First-principles data

* molybdenum disilicide (space group I4/mmm), Y_Mo defect, Δμi ≤ 0 and vacancy E_f ≥ 0 as the only bounds on the rich limits, no limits from other compounds: r²SCAN (remark: not checked against measurements; may not be converged with the cell's size) defect formation energy of dissolved Y, Mo-rich chemical potentials, bulk Y reference 3.89 eV, defect formation energy of dissolved Y, Si-rich chemical potentials, bulk Y reference 2.48 eV
* ruthenium monosilicide (space group Pm-3m), Ga_Ru defect, Δμi ≤ 0 and vacancy E_f ≥ 0 as the only bounds on the rich limits, no limits from other compounds: r²SCAN (remark: not checked against measurements; may not be converged with the cell's size) defect formation energy of dissolved Ga, Ru-rich chemical potentials, bulk Ga reference 3.18 eV, defect formation energy of dissolved Ga, Si-rich chemical potentials, bulk Ga reference 2.91 eV
* Ti2CN (space group I4_1/amd), V_N–O complex, oxygen absorbed from gaseous O2 at a site bordered by 6 Ti, counting the cost of creating the vacancy by moving one N to its elemental phase: PBEsol on rescaled r2SCAN geometries (remark: not checked against measurements) dissolution energy neglecting zero-point vibrations -1.83 eV, solution energy including r2SCAN zero-point energy -1.81 eV
* silicon-rich hydrogenated amorphous silicon nitride (SiN:H) with 13% H (modelled as Si52N56H16), one HF molecule, at one cell's lowest site, centred 2.06 Å from the nearest atom of the undisturbed glass, closest contact H to N 1.54 Å: PBE0-D3(BJ) on r2SCAN+rVV10 geometries (remark: not checked against measurements; the glass is a bond-switching model; for the intact gas, which may also react with the glass) incorporation energy E_inc (free-gas reference, negative means bound) -0.28 eV